First-principles data

the reaction Ru(acac)2* + O* → Ru(acac)* + CH3C(O)2CHC(CH3)O* on Ru(10-11) (acac: acetylacetonate) was studied in r2SCAN+rVV10//rev-vdW-DF2 (remark: the same calculation in rev-vdW-DF2 missed its lab check; the path may rise further; a much lower path may exist; only an estimate, as no saddle converged), where its ΔE‡ from the separately adsorbed reactants equals 2.40 eV.

Within rev-vdW-DF2, HfNBr3 adsorbed on the Hf/N-terminated HfN(100) surface is found to have a nearest-neighbour Hf_ads–N_surf distance of 2.15 Å, a minimum Hf-Hf bond length between adsorbate and surface of 3.00 Å, a nearest-neighbour Br_ads–Hf_surf distance of 2.75 Å, a nearest-neighbour N_ads–Hf_surf distance of 1.97 Å, a length of the longest Hf-Br bond within the adsorbed species of 2.88 Å and a Hf-N bond length of the adsorbed species of 1.89 Å.